Computed values

A substitutional W impurity at the Si site (W_Si) in 4H-SiC (P6_3mc) (4H polytype, quasi-cubic (k) Si site, charge +2, no free-carrier scattering, 1e20 defects/cm³, averaged over directions) was studied in HSE06 (partly with r²SCAN force constants) + T-matrix and Boltzmann transport (remark: the same calculation in r2SCAN missed its lab check on dopants that give free carriers; the defect's scattering is probably a little low; from a small supercell, whose images affect the defect strongly), where its lattice thermal conductivity at 300 K (free paths limited by boundaries to 20 nm) equals 24.7 W/(m K), its lattice thermal conductivity at 300 K (free paths limited by boundaries to 100 nm) equals 49.2 W/(m K) and its lattice thermal conductivity at 300 K (free paths limited by boundaries to 1000 nm) equals 72.6 W/(m K).